When a complex of a phosphorus-for-silicon substitution and a titanium-for-hafnium substitution (P_Si–Ti_Hf) in zircon-type HfSiO4 (charge -3, spin 1, about C1 symmetry, nucleus: O with 1 Si at 1.60 Å, 1 Ti at 2.10 Å and 1 Hf at 2.13 Å, 2.1 Å from the atom with the most spin) is calculated with r2SCAN on HSE06 geometries, the quadrupole coupling eQVzz/h of ¹⁷O is -2.56 MHz and the net spin on the atom (in its Voronoi cell) is 0.042 electrons.
When a Cl atom (bonded to Si, and to Hf of the surface; Cl-Si 2.14 Å, Cl-surface Hf 2.96 Å) of intact adsorbed SiMeCl3 on hydroxylated monoclinic HfO2(-111), with 2.3 terminal OH and 2.3 bridging OH per nm² (coverage 0.76 per nm²) is calculated with r2SCAN ΔSCF on r2SCAN+rVV10 geometries (remark: not checked against measurements; at best metastable, as a reacted form is lower), the core-level Cl 2p3/2 binding-energy shift (relative to Cl bonded to Si in gaseous SiMeCl3) is -1.34 eV, the initial-state part of the Cl 2p3/2 shift (relative to Cl bonded to Si in gaseous SiMeCl3) is 0.08 eV and the final-state (screening) part of the Cl 2p3/2 shift (relative to Cl bonded to Si in gaseous SiMeCl3) is -1.42 eV.
When a molybdenum-for-gallium substitution (Mo_Ga) in monoclinic Ga2O3 (charge 0, spin 3/2, on the Ga site with 6 O at a mean 2.00 Å, about Cs symmetry, nucleus: Ga with 4 O at 1.83 to 1.86 Å, 3.33 Å from the atom with the most spin) is calculated with PBEsol on HSE06 geometries, the quadrupole coupling eQVzz/h of ⁶⁹Ga is 18.3 MHz and the net spin on the atom (in its Voronoi cell) is 0.006 electrons.
We ran r2SCAN+rVV10 on a shorted capacitor of wurtzite Ga0.67Sc0.33N (0001) between C-ended TiC(111) electrodes (8 cation planes thick, ordered alloy with zigzag chains of the rarer cation, rock-salt TiC strained to fit the film, single domain, at the interface that the polarization points away from) (remark: not checked against measurements; the electrode is strained by up to 6.3%; an electrode reconstructed; an interface reacted) and found that its areal density of contacts from the film's N to the electrode's C is 10.6 per nm², its shortest length of contacts from the film's N to the electrode's C is 1.37 Å, its mean length of contacts from the film's N to the electrode's C is 1.41 Å, its areal density of contacts from the film's Ga to the electrode's C is 7.0 per nm², its shortest length of contacts from the film's Ga to the electrode's C is 1.99 Å and its mean length of contacts from the film's Ga to the electrode's C is 2.01 Å.
When F⁻-mediated aqueous Si-O bond scission in Si(OH)3-OSi(CH3)3, modelling a silylated oxide or a low-k film (3 additional explicit water molecules, 1 M etchant, associative mechanism) is calculated with ωB97M-V/C-PCM//B3LYP-D4 (remark: this method missed its lab check), the Gibbs energy of the reactant complex relative to the separated reactants (25 °C) is 4.9 kJ/mol, the Gibbs energy of the first transition state relative to the separated reactants (Si-F forms, 25 °C) is 48.0 kJ/mol, the Gibbs energy of the intermediate relative to the separated reactants (adduct, 25 °C) is 33.5 kJ/mol, the Gibbs energy of the second transition state relative to the separated reactants (Si-O breaks, 25 °C) is 70.9 kJ/mol and the Gibbs energy of the product complex relative to the separated reactants (25 °C) is 36.3 kJ/mol.
We ran DD-PBE0 on HSE06 geometries on a complex of an aluminum-for-hafnium substitution and a carbon-for-oxygen substitution (Al_Hf–C_O) in HfZrO4 (No. 7) (polar orthorhombic phase, Hf and Zr in alternate (001) planes, charge 0, spin 1/2, on the O site with 2 Hf and 1 Zr at a mean 2.11 Å, about C1 symmetry, nucleus: Hf with 7 O at 2.09 to 2.28 Å, 3.11 Å from the atom with the most spin) and found that its net spin on the atom (in its Voronoi cell) is 0.007 electrons.
We ran rev-vdW-DF2 on CoH(PF3)4 adsorbed on Si-terminated CoSi2(111) precovered with 5.4 Cl per nm² (1.49 nm² cell) (remark: this method missed its lab check on clean surfaces) and found that its adsorption energy (negative if bound) is -0.75 eV and its change in adsorption energy from the clean surface (positive if weaker) is -0.20 eV.
When the reaction Si-H + NH3 → Si-NH2 + H2 of one molecule with one Si-H bond in silicon-rich hydrogenated amorphous silicon nitride (SiN:H) with 13% H (modelled as Si52N56H16) (at one 1.49 Å bond picked for a low product, with the attacked Si bonded to 1 H, 2 N and 1 Si, and the leaving H to 1 Si, at the transition state) is calculated with r2SCAN+rVV10 (remark: the glass is a bond-switching model), the imaginary wavenumber with the rest of the glass held still is 1261 cm-1, the distance from the attacked Si to the leaving H is 1.82 Å, the distance from the attacked Si to the molecule's N is 1.85 Å, the distance from the molecule's N to the transferred H is 1.31 Å and the distance from the leaving H to the transferred H is 1.02 Å.
When the band of the skeletal bend at CH bonded to two C and Ru (mixed with the bend of CH bonded to two C and Ru; skeletal bend at Ru bonded to two C and 9 Ru; the higher in wavenumber of 2 such; one mode per cell) at the reacting site before the step C5H5* + H* → CpH (earlier: CpH dissociates at a bond to H) on bare Ru(0001) surface (computational cell 1.0 nm² in area) is calculated with r2SCAN+rVV10, the share of the named motion in the band is 40 %.
We ran r2SCAN+rVV10 on the reaction C2H5* → H* + C2H4(g) (β-hydride elimination; the group's β H atom goes to the C atom that bore the alkyl) at the two atoms of one dimer (C-C2H5 and C-H) on otherwise H-covered diamond(001)-2×1 (1.01 nm² cell) (remark: not checked against measurements) and found that its reaction energy (to the separated products) is 1.03 eV.
When an Al atom (bonded to 4 O at 1.71 to 1.84 Å; 2.7 Å from the defect's centre; 0.2 Å into the amorphous In3GaZn2O8 from the interface) at an O vacancy (charge +2; 1.2 Å into the amorphous Al2O3 from the interface) in a stack of amorphous In3GaZn2O8 capped with amorphous Al2O3 is calculated with HSE06 ΔSCF (remark: atoms' shifts narrowly missed their lab check; one small model of the interface; includes a wider rearrangement of the stack; the frozen core made Al's shifts 12% off in test molecules), the core-level Al 2p binding-energy shift (relative to the same atom without the defect) is 0.51 eV.
When Si3H8_ad → SiH3SiH2_ad + SiH3_ad on O-precovered Mo3Si(110) (Si-term., 17.0 O_ad/nm²) (slab area 1.35 × 10⁻¹⁴ cm² per cell) is calculated with rev-vdW-DF2 (remark: this method missed its lab check on clean surfaces' barriers; the layer has a lower arrangement that the search missed; the surface itself rearranges; the program warned about an electronic state; counts from the reactant's rearranged layer; the top may be too high, as its layer is in a higher form than the reactant's; the search may have missed a lower arrangement of the layer; may include a further rebuilding of the surface; no saddle, and the path may rise further), the energy of the proposed path's top relative to the gas-phase reactant is 2.34 eV.
When the reaction Cd* + TMEDA(g) → Cd(TMEDA)* (TMEDA = tetramethylethylenediamine) at a top Cd atom (originally bonded to 7 F) on CdF2(111) (1.50 nm² cell) is calculated with ωB97M-V//r2SCAN+rVV10 (remark: not checked against measurements), the reaction energy of the ligand's uptake is -1.51 eV.
When the gas-phase ion-pair formation e⁻ + CoCp(C2Me2) → CoCp⁻ + MeC≡CMe⁺ + e⁻ (C2Me2: 2-butyne) is calculated with B2GP-PLYP-D3(BJ)//ωB97X-D3(BJ) (remark: not checked against measurements; a ground state's spin is unsure; spin-contaminated; a structure keeps a stray imaginary mode), the thermochemical threshold energy at 0 K is 10.18 eV.
We ran LAK on r2SCAN geometries on an O atom (bonded to 4 Zn; 3.63 Å from the defect) at an O vacancy (charge +2; the missing O was bonded to 4 Zn; nearest metals Zn at 2.0 Å, Zn at 2.1 Å, Zn at 2.3 Å, Zn at 2.5 Å and Zn at 3.3 Å) in amorphous In-Zn oxide (In:Zn = 1:5) (remark: such values missed their lab check; a learned potential made the glass; includes a lasting rearrangement of the glass) and found that its quadrupole coupling C_Q of ¹⁷O is -2.55 MHz.
When gallium at an interstitial site (Ga_i) in α-quartz GeO2 (in the lowest-energy configuration along its migration path) is calculated with DFT-PBEsol (remark: a rival form or path lies close; not checked against measurements), the lowest principal value of the elastic dipole (positive if it expands the crystal) (charge +3, Fermi level at the valence band top) is -0.6 eV, the middle principal value of the elastic dipole (positive if it expands the crystal) (charge +3, Fermi level at the valence band top) is 0.1 eV and the highest principal value of the elastic dipole (positive if it expands the crystal) (charge +3, Fermi level at the valence band top) is 3.3 eV.
When the reaction Ga-O + NH3 → Ga-NH2 + H-O of one molecule with one Ga-O bond in InGaZnO4 in the amorphous state (one scissile bond of 1.85 Å chosen for a low-energy product, 5 O around the attacked Ga, 1 Ga and 2 In around the leaving O at 97° and 150° to the scissile bond) is calculated with r2SCAN on r2SCAN+rVV10 geometries (remark: the same calculation in r2SCAN+rVV10 missed its lab check on reaction energies; a learned potential made the glass; other bonds change too; the search is unsure in glasses with a metal; the attacked bond doesn't fully break; includes a lasting rearrangement of the glass), the reaction energy (from the free gas and the empty glass, negative if favourable) is 0.12 eV.
We ran hybrid DFT (HSE06) on interstitial Ni in rhombohedral YOF (R-3m) (remark: a lower state may be missing; less sure for a partly filled d or f shell; the host's gap may be too narrow; this method missed its lab check) and found that its transition level above valence band (+2/+1) is 2.70 eV, its transition level below conduction band (+2/+1) is 3.94 eV, its transition level above valence band (+1/0) is 5.05 eV, its transition level below conduction band (+1/0) is 1.59 eV, its transition level above valence band (0/-2) is 5.86 eV and its transition level below conduction band (0/-2) is 0.78 eV.
We ran rev-vdW-DF2 on HCOOH* → COOH* + H* on acac-precovered Mo(321) (1.8 acac/nm²) (1.67 nm² cell, acac: acetylacetonate) (remark: this method missed its lab check on clean surfaces' barriers; the layer has a lower arrangement that the search missed; any barrier to entering the layer is left out) and found that its energy of the transition state relative to the gas-phase reactant is -1.53 eV.
When an O atom (bonded to 2 In and 2 Ga; 3.80 Å from the defect) at interstitial H (charge +1; as a hydroxyl; nearest metals Ga at 2.5 Å, In at 2.7 Å, In at 2.7 Å, Ga at 2.8 Å and In at 3.1 Å) in amorphous In-Ga-O with In:Ga = 1:1 is calculated with HSE06 on r2SCAN geometries (remark: such values missed their lab check; a learned potential made the glass), the quadrupole coupling C_Q of ¹⁷O is -2.89 MHz.
When the aqueous reaction HF + Ge(OH)3(NHGeF3) → GeF4 + Ge(OH)3(NH2) (undissociated molecules at 1 mol/L in pure water, no explicit solvent) is calculated with PBE0-D3(BJ)/SMD//B3LYP-D4 (remark: checked against only a few measurements; the continuum hydrates HF too weakly), the Gibbs energy of reaction at 25 °C is 0.1 kJ/mol.
When the recoil ejection of Cl from the surface of Cl/Pt(111) at a coverage of 1.2 atoms/nm² (one trajectory with 3.014 eV imparted along the outward normal to the topmost atom, Cl, held to the surface by 3 Cl-Pt bonds, 0.80 nm² surface cell at 0 K) is calculated with r2SCAN molecular dynamics, the greatest force pulling the Cl back is 1.76 eV/Å, the rise of the Cl at the greatest force is 0.83 Å, the angle of its flight from the normal (as the Cl comes clear) is 1 degrees, the kinetic energy of its lateral motion (as the Cl comes clear) is 0.00 eV, the kinetic energy of the slab (as the Cl comes clear) is 0.16 eV and the largest displacement in the slab (as the Cl comes clear) is 0.18 Å.
We ran HSE06-D3(BJ)//r2SCAN+rVV10 on the etch step *InF3 + *O + HF(g) + H2O(g) → *InF3-F + *O-H + H2O(g) (HF splitting its H-F bond over InF3 and O, with H2O as the proton's relay) on fluorinated bixbyite In2O3(111) (F: 10.1 nm⁻²) (at a site with one In that starts bonded to O at 2.09, O at 2.17, O at 2.29, F at 2.11, F at 2.16 and F at 2.24 Å, 1.78 nm² cell) (remark: not checked against measurements; a surface atom is also pulled from its site; the surface has many forms, and lower ones may exist) and found that its reaction energy (from the separated reactants to the separated products) is -0.25 eV, its reaction energy (from the separated reactants to the adsorbed products, before desorption) is -1.19 eV and its desorption energy of the gaseous product is 0.94 eV.
We ran rev-vdW-DF2 on r2SCAN+rVV10 geometries on the reaction Nb-O + CH3OH → Nb-OCH3 + H-O of one molecule with one Nb-O bond in Nb2O5 in the amorphous state (scission of a representative 2.15 Å bond, with 6 O around the attacked niobium and 3 Nb around the leaving oxygen, whose other bonds lie 118° and 131° from it) (remark: barely checked against measurements; a learned potential made the glass; other bonds change too; probably about 0.2 eV too low, to judge by coupled cluster on molecules; the search is unsure in glasses with a metal; the attacked bond doesn't fully break) and found that its transition-state energy (relative to the free gas and the empty glass) is 1.93 eV.
When an I atom (in H2ISi; bonded to Si) of reacted SiH2I2 (split into H2ISi (on N) and I (with no bond to the surface)) on NH2/H-terminated Si(100)-(2×1) (one of each per dimer, all NH2 on the same side of the dimer row) (adsorbate coverage of 0.85 per nm²) is calculated with PBEsol ΔSCF on r2SCAN+rVV10 geometries (remark: its lab check passed, but had no case like this; other products may be lower), the core-level I 3d5/2 binding energy (from the vacuum level of the adsorbate-free surface, calibrated to one measured line) is 624.83 eV.
We ran LAK with a full core hole on r2SCAN geometries on an O atom (neighbours Zn at 1.89 Å (which has 4 O), In at 2.12 Å (6 O), In at 2.13 Å (6 O)) in amorphous 1:1:2 indium-gallium-zinc oxide (quenched structure 8, no defects, broadening of 1 eV, energy axis shifted so the ZnO peak matches experiment) (remark: not checked against measurements; a learned potential made the glass) and found that its peak cross-section of the O K-edge absorption (1st of 4 peaks) is 0.72 Mb, its peak cross-section of the O K-edge absorption (2nd of 4 peaks) is 0.63 Mb, its peak cross-section of the O K-edge absorption (3rd of 4 peaks) is 0.77 Mb and its peak cross-section of the O K-edge absorption (4th of 4 peaks) is 0.48 Mb.
When subsurface interstitial O under the Si-terminated C49-TiSi2(021) surface (axes a < c < b, the most weakly bound atom of an adsorbed layer of 4.9 O atoms/nm² (4 per cell), with the others left on the surface, most stable site 2.37 to 4.73 Å deep) is calculated with rev-vdW-DF2 (remark: the real surface would probably be partly covered by its own adatoms), the largest displacement of a host atom (in the cell, from all its O atoms together) is 0.40 Å and the strain energy of the host lattice (in the cell, from all its O atoms together) is 2.25 eV.
We ran a collision-limit estimate on r2SCAN-D4//PBE0-D3(BJ) on the gas-phase reaction LaCp2(NiPr2) → LaCp2 + NiPr2 (remark: not checked against measurements) and found that its log10 of an upper bound on the high-pressure rate constant in s⁻¹ (200 °C) is -14.8, its log10 of an upper bound on the high-pressure rate constant in s⁻¹ (300 °C) is -8.5 and its log10 of an upper bound on the high-pressure rate constant in s⁻¹ (400 °C) is -4.1.
We ran B3LYP-D4/C-PCM on the intermediate in aqueous HO2⁻ oxidation of the Si-Ge bond in the SiH2(GeH3)-GeH3 SiGe cluster model (1 further explicit water, etchant at 1 mol/L, multistep oxidation; at this point: adduct) and found that its Si-Ge distance (bond to the leaving group) is 2.411 Å, its Si-O distance (new bond) is 1.865 Å and its angle between the new bond and the bond to the leaving group is 86 degrees.
When the oxidation of the Si-Ge bond of SiH(GeH3)(OH)-GeH3, a molecular model of SiGe, by CH₃C(O)OOH with HF in aqueous solution (3 extra explicit H2O, preassociated etchant at 1 mol/L, multistep oxidation) is calculated with ωB97M-V/SMD//B3LYP-D4 (remark: this method missed its lab check), the Gibbs energy of the reactant complex relative to the separated reactants (25 °C) is 19.0 kJ/mol, the Gibbs energy of the first transition state relative to the separated reactants (Si-O forms and H transfer, 25 °C) is 70.9 kJ/mol, the Gibbs energy of the intermediate relative to the separated reactants (adduct, 25 °C) is 68.7 kJ/mol, the Gibbs energy of the second transition state relative to the separated reactants (Ge-O forms, Si-Ge breaks, O-O breaks and 2 H transfers, 25 °C) is 81.4 kJ/mol and the Gibbs energy of the product complex relative to the separated reactants (25 °C) is -440.4 kJ/mol.
We ran DD-r2SCAN on a zinc-site vacancy (V_Zn) in ZnTe (total magnetization (μB): 0 for q = 0, 1 for q = -1) (remark: the spin is unsure; such values missed their lab check) and found that its vertical emission energy if radiative (electron capture at charge 0) is 0.66 eV and its vertical photoionization energy (hole release from charge 0) is 1.83 eV.
When a tungsten-for-silicon substitution (W_Si) in zircon (ZrSiO4) (chemical potentials referenced to the elemental phases) is calculated with hybrid DFT (HSE06) (remark: a hybrid suits this metal reservoir poorly; not checked against measurements), the formation energy with Fermi level at valence band top (charge -4) is 29.37 eV.